DFT results

rev-vdW-DF2 gives CH3CH2OH* dissociation to CH3CHOH* + H* on CH2CHCH2/Ru(0001) with 2.9 CH2CHCH2 species/nm² (slab cell with a surface area of 1.02 nm²) (remark: not checked against measurements) a ΔE_rxn (species adsorbed separately) of -0.21 eV.